{"compound": "cubic Ca3Y3Al2", "space_group": "Im-3m", "method": "DFT-r2SCAN", "formation energy from the elements [eV per atom]": -0.10}
{"compound": "orthorhombic ordered W0.25Mo0.75N", "space_group": "Cmc21", "method": "DFT-r2SCAN", "formation energy from the elements [eV per atom]": -0.47}
{"compound": "orthorhombic RbAu", "space_group": "Cmcm", "method": "optB86b-vdW", "formation energy from the elements [eV per atom]": -0.30}
{"compound": "monoclinic CuGa2O2(PO4)", "space_group": "C2", "method": "DFT-HSE06", "formation energy from the elements [eV per atom]": -1.85}
{"compound": "tetragonal KTi4GeO2Te2", "space_group": "P4/mmm", "method": "DFT-r2SCAN", "formation energy from the elements [eV per atom]": -1.67}
{"compound": "orthorhombic BaTiSe3", "space_group": "Pnma", "method": "r2SCAN+rVV10", "formation energy from the elements [eV per atom]": -1.75}
{"compound": "cubic HfZr3O", "space_group": "Pm-3m", "method": "DFT-r2SCAN", "formation energy from the elements [eV per atom]": -1.18}
{"compound": "tetragonal Lu2BiO2", "space_group": "I4/mmm", "method": "r2SCAN+rVV10", "formation energy from the elements [eV per atom]": -2.92}
{"compound": "BiCdO2Cl", "space_group": "I4mm", "method": "r2SCAN+rVV10", "formation energy from the elements [eV per atom]": -1.36}
{"compound": "orthorhombic RbCuHfS3", "space_group": "Cmcm", "method": "DFT-HSE06", "formation energy from the elements [eV per atom]": -1.43}
{"compound": "Magnéli phase Ti8O15", "measured": "formation enthalpy -7105 kJ/mol (298 K)", "method": "DFT-r2SCAN", "formation energy from the elements [eV per atom]": -3.31}
{"compound": "monoclinic SrLaMgFeO6", "space_group": "P21/m", "method": "r2SCAN+rVV10", "formation energy from the elements [eV per atom]": -2.80}